First-principles data

TaCl$_5$ on clean Si(100)-p(2×2) with buckled dimers, coverage 0.85 per nm², reacted: split into TaCl4 (on Si) and Cl (on Si), 1 Ta-Cl bond opened
functional: ωB97M-V//r2SCAN+rVV10
remark: the same calculation in r2SCAN+rVV10 missed its lab check; other products may be lower
ΔE$_{ads}$, reactive, from the gas phase (exothermic < 0): -2.64 eV